We ran LAK on r2SCAN geometries on an O atom (bonded to 3 Ga; to 1 In and 3 Ga without the defect; 3.71 Å from the defect) at an O vacancy holding one H (charge +1; as H on metal; the missing O was bonded to 3 Ga and 1 Zn; nearest metals Ga at 2.1 Å, Zn at 2.2 Å, Ga at 2.4 Å, Ga at 2.5 Å and Ga at 3.1 Å) in low-density amorphous InGaZnO4 (5.53 g/cm³) (remark: such values missed their lab check; a learned potential made the glass; the structure isn't a minimum in HSE06) and found that its ¹⁷O quadrupole coupling C_Q (eQV_zz/h) is 4.37 MHz.